Calculated properties

At the r2SCAN + Boltzmann transport with a constant mean free path level, NaGe6As6 (C2/m) (r2SCAN-relaxed structure, b < c < a) (remark: this method missed its lab check; a component's sign depends on the scattering that is assumed; so anisotropic that a polycrystal's value can lie far from the mean) shows an ordinary RH at 295 K (low-field limit, directional average, negative if electron-like) of -10.5 ×10⁻¹⁰ m³/C.
According to r2SCAN + Boltzmann transport with a constant relaxation time, Zr5Sb3P (P63/mcm) (r2SCAN structure) (remark: this method missed its lab check on Hall coefficients for a constant mean free path) has a normal Hall coefficient at 295 K (low field along a, negative for n-type conduction) of -5.97 ×10⁻¹⁰ m³/C, a low-field ordinary Hall coefficient RH at 295 K for B ∥ c of -14.5 ×10⁻¹⁰ m³/C and an ordinary RH at 295 K (low-field limit, directional average, negative if electron-like) of -8.82 ×10⁻¹⁰ m³/C.
At the r2SCAN+SOC + Boltzmann transport with a constant relaxation time level, La2Ru3Ge5 (Ibam) (after r2SCAN structural relaxation, unit cell with c < a < b) (remark: the same calculation in r2SCAN missed its lab check on Hall coefficients for a constant mean free path; so anisotropic that a polycrystal's value can lie far from the mean) shows a normal Hall coefficient at 295 K (low field along a, negative for n-type conduction) of 9.14 ×10⁻¹⁰ m³/C, a 295 K ordinary Hall coeff. (low field, B along b, − for electrons, + for holes) of 48.7 ×10⁻¹⁰ m³/C, a low-field ordinary Hall coefficient RH at 295 K for B ∥ c of -0.201 ×10⁻¹⁰ m³/C and an ordinary RH at 295 K (low-field limit, directional average, negative if electron-like) of 19.2 ×10⁻¹⁰ m³/C.
At the r2SCAN + Boltzmann transport with a constant relaxation time level, ScAu4 (I4/m) (r2SCAN structure) (remark: this method missed its lab check on Hall coefficients for a constant mean free path; a component's sign depends on the scattering that is assumed) shows a normal Hall coefficient at 295 K (low field along a, negative for n-type conduction) of 2.09 ×10⁻¹⁰ m³/C, a low-field ordinary Hall coefficient RH at 295 K for B ∥ c of -0.959 ×10⁻¹⁰ m³/C and an ordinary RH at 295 K (low-field limit, directional average, negative if electron-like) of 1.07 ×10⁻¹⁰ m³/C.
At the r2SCAN+SOC + Boltzmann transport with a constant mean free path level, SrNi4Sn2 (I4/mcm) (geometry optimized at the r²SCAN level) (remark: the same calculation in r2SCAN missed its lab check) shows a normal Hall coefficient at 295 K (low field along a, negative for n-type conduction) of 0.040 ×10⁻¹⁰ m³/C, a low-field ordinary Hall coefficient RH at 295 K for B ∥ c of -2.21 ×10⁻¹⁰ m³/C and an ordinary RH at 295 K (low-field limit, directional average, negative if electron-like) of -0.712 ×10⁻¹⁰ m³/C.
According to r2SCAN + Boltzmann transport with a constant mean free path, YNiAl3 (Pnma) (r²SCAN meta-GGA geometry, axes labelled c, a, b from longest to shortest) (remark: this method missed its lab check; a component's sign depends on the scattering that is assumed; so anisotropic that a polycrystal's value can lie far from the mean) has a normal Hall coefficient at 295 K (low field along a, negative for n-type conduction) of 2.58 ×10⁻¹⁰ m³/C, a 295 K ordinary Hall coeff. (low field, B along b, − for electrons, + for holes) of 6.51 ×10⁻¹⁰ m³/C, a low-field ordinary Hall coefficient RH at 295 K for B ∥ c of -0.415 ×10⁻¹⁰ m³/C and an ordinary RH at 295 K (low-field limit, directional average, negative if electron-like) of 2.89 ×10⁻¹⁰ m³/C.
According to LAK + Boltzmann transport with a constant relaxation time, Cu3Ti-type Cu3Sn (DFT-r2SCAN optimised structure, a0 < c0 < b0) (remark: the same calculation in r2SCAN missed its lab check on Hall coefficients for a constant mean free path) has a normal Hall coefficient at 295 K (low field along a, negative for n-type conduction) of 0.080 ×10⁻¹⁰ m³/C, a 295 K ordinary Hall coeff. (low field, B along b, − for electrons, + for holes) of 0.549 ×10⁻¹⁰ m³/C, a low-field ordinary Hall coefficient RH at 295 K for B ∥ c of 1.22 ×10⁻¹⁰ m³/C and an ordinary RH at 295 K (low-field limit, directional average, negative if electron-like) of 0.616 ×10⁻¹⁰ m³/C.
At the PBEsol + Boltzmann transport with a constant mean free path level, SrRh6As4 (P-6m2) (geometry optimized at the r²SCAN level) (remark: the same calculation in r2SCAN missed its lab check; a component's sign depends on the scattering that is assumed) shows a normal Hall coefficient at 295 K (low field along a, negative for n-type conduction) of -1.25 ×10⁻¹⁰ m³/C, a low-field ordinary Hall coefficient RH at 295 K for B ∥ c of -0.600 ×10⁻¹⁰ m³/C and an ordinary RH at 295 K (low-field limit, directional average, negative if electron-like) of -1.03 ×10⁻¹⁰ m³/C.